Simulation summary

GdFClI in R3m by rVV10 -> density 5.522 g/cm³, mean distance to the nearest neighbour 2.720 Å, lattice constant a 4.085 Å, lattice constant c 21.14 Å, mean distance from the Gd site to its 3 nearest neighbours 2.358 Å
Y2PdAg in Amm2 by DFT (r2SCAN) -> density 6.946 g/cm³, mean distance to the nearest neighbour 2.952 Å, lattice constant a 4.686 Å, lattice constant b 3.752 Å, lattice constant c 10.66 Å, mean distance from the Pd site to its 9 nearest neighbours 3.010 Å